DFT results

Formula & Space group & Case & Method & Remark & Result \\
\hline
(11-20) ordered In$_{0.8}$Al$_{0.2}$P$_{0.8}$Sb$_{0.2}$ surface & Cm & film thickness 8.4 Å & r2SCAN & - & mean distance to the nearest neighbour 2.507 Å; distance between the film's outermost nuclei 7.818 Å; shortest distance between two atoms 2.320 Å \\
(110) Ti$_2$RuNiSb$_2$ surface & I-42d & film thickness 8.5 Å & HSE06 & - & ionization potential 4.52 eV \\
(010) Ca$_2$LaTaO$_6$ surface & C2/m & film thickness 8.8 Å & r2SCAN+D3(BJ)-ATM & doubtful: the cells may differ in a second way, such as a distortion that only some of them made, so their differences needn't come from the stated change & surface energy 1.54 J/m² \\
(100) ScAsS surface & P4/nmm & film thickness 10.9 Å & r2SCAN+D3(BJ)-ATM & - & ionization potential 5.09 eV \\
(111) Ni$_6$In$_2$N surface & Fm-3m & film thickness 17.3 Å & N12 & - & density of states within about 0.2 eV of the Fermi level 0.707 states/eV per atom \\
SrPt2In3 & Cmcm & (110) surface, 6.7 Å film & PBEsol & - & surface energy 0.78 J/m² \\
ordered Ba$_{1.5}$Sr$_{0.5}$Pt$_4$GeSb$_3$ & Fmm2 & - & PBEsol & doubtful: the cell and its end members may not have kept one structure & energy of mixing from Ba2Pt4GeSb3 and Sr2Pt4GeSb3 in the P-4m2 structure -0.343 meV/atom \\
CaC2-III & C2/m & N substituting for C (5-fold site), 1 in 16 & HSE06 & - & calculated widest gap near the Fermi level 3.152 eV; calculated gap between filled and empty levels 0.000 eV \\
Nb3V4Sn2 & P-3m1 & (11-20) surface, 4.5 Å film & r2SCAN & - & work function 4.16 eV \\
La$_2$PtAuZn$_4$ & Amm2 & Cu$_{Pt}$, 1/4 substitution & WC & - & density of states within about 0.4 eV of the Fermi level 0.574 states/eV per atom \\
Rb$_2$AgCuBr$_4$Cl$_2$ & I4/mmm & Te$_{Cl}$, 1/8 substitution & WC & doubtful & net spin moment of the cell 0.021 μB; largest spin moment on one atom 0.004 μB \\
Cd2HgS3 & P3m1 & (11-20) surface, 8.3 Å film & PBEsol+D3(BJ) & - & electron affinity 4.24 eV \\